Computed values

Na4FeO4 (P-1) by r2SCAN meta-GGA -> energy above hull 0.0 meV/atom, cohesive energy 3.89 eV/atom, density 2.98 g/cm³